{"formula": "orthorhombic Y2Fe5Al5", "sg": "Pmmm", "xc": "DFT-r2SCAN", "distance between the nearest iron and aluminum atoms [Å]": 2.52, "shortest Fe–Fe distance [Å]": 2.56, "shortest Al–Al distance [Å]": 2.65, "distance between the nearest yttrium and aluminum atoms [Å]": 2.89}
{"formula": "tetragonal Mg2IrH5", "sg": "I4mm", "xc": "DFT-HSE06", "calculated E_gap [eV]": 1.2}
{"formula": "orthorhombic CuCoGaO4", "sg": "Imma", "xc": "r2SCAN+U", "stiffness matrix element C44 [GPa]": 99.9, "stiffness matrix element C55 [GPa]": 98.1, "stiffness matrix element C66 [GPa]": 46.6}
{"formula": "monoclinic C2H2KN5O2", "sg": "P21/c", "xc": "r2SCAN+rVV10", "distance between the nearest carbon and hydrogen atoms [Å]": 1.08, "distance between the nearest oxygen and nitrogen atoms [Å]": 1.24, "distance between the nearest carbon and nitrogen atoms [Å]": 1.31, "shortest N–N distance [Å]": 1.33, "distance between the nearest potassium and oxygen atoms [Å]": 2.75}
{"formula": "orthorhombic BiCrTaO6", "sg": "Cmm2", "xc": "r2SCAN+U shifted to the HSE06 gap", "calculated energy difference ΔE (absorption onset minus band gap) [eV]": 0.66, "direct absorption onset at α = 10 μm⁻¹ [eV]": 3.06, "optical absorption coefficient for vertical transitions at a wavelength of 589 nm [per μm]": 6.8, "theoretical maximum power conversion efficiency of a 0.5 μm thick solar cell from direct absorption [%]": 14.3}
{"formula": "hexagonal Y3Mg3PdCuGa", "sg": "P-6", "xc": "DFT-r2SCAN", "magnitude of CQ(Cu) [MHz]": 8.89, "max. NQR freq. (Cu) [MHz]": 4.45, "EFG tensor eigenvalue Vzz for Ga [×10²¹ V/m²]": 2.90, "EFG asymmetry parameter η at the Ga site": 0.00, "magnitude of CQ(Ga) [MHz]": 12.0, "max. NQR freq. (Ga) [MHz]": 5.99}
{"formula": "clinopyroxene ZnSiO3", "sg": "C2/c", "xc": "DFT-r2SCAN", "Bader volume averaged over Zn sites [Å³]": 9.8, "Bader volume averaged over Si sites [Å³]": 2.8, "Bader volume averaged over O sites [Å³]": 14.3}
{"formula": "YRhAl2", "sg": "Cmcm", "xc": "DFT-r2SCAN", "magnitude of CQ(Al) [MHz]": 8.10, "max. NQR freq. (Al) [MHz]": 2.41}